DFT results

* Mn2CrSn (space group F-43m): SCAN net spin moment 2.92 μB per atom
* CrNb (space group Pm-3m), on the lattice of TiNb: DFT-LDA net spin moment 0.00 μB per atom
* Rb2MnSnS4 (space group I-42m): TASK net spin moment 0.00 μB per atom
* PtFe2 (space group Fm-3m): HSE06 hybrid DFT net spin moment 2.57 μB per atom
* YbCo2 (space group Fd-3m), +2% biaxial strain in the (001) plane: GGA-PBEsol net spin moment 0.90 μB per atom
* L12 VPt3: optB88-vdW net spin moment 0.31 μB per atom; vs lab value: saturation moment per atom = 0.0253 μB (Cu3Au type, atomically ordered)
* CeZrPd2Sb2 (space group C2/m), +3% strain along the [11-20] axis, no transverse cell relaxation: HSE06 hybrid DFT net spin moment 0.02 μB per atom
* A15 iron (space group Pm-3n), under biaxial strain of -1.2% in the (001) plane: mTASK net spin moment 2.84 μB per atom; vs lab value: unstrained Fe (Im-3m): saturation moment per atom = 2.22 μB (from saturation magnetisation)
* KLa2FeO6 (space group R-3): GGA-PBEsol net spin moment 0.30 μB per atom
* CaMnCr4Se8 (space group F-43m), +1% strain along the [111] axis, no transverse cell relaxation: r2SCAN meta-GGA net spin moment 1.21 μB per atom
* NiGaO3 (space group P63/mmc): DFT-LDA net spin moment 0.20 μB per atom
* FeBe3 (space group P4/mmm), +1.6% strain along the [110] axis, no transverse cell relaxation: r2SCAN+SOC (remark: not the ground state) net spin moment 0.00 μB per atom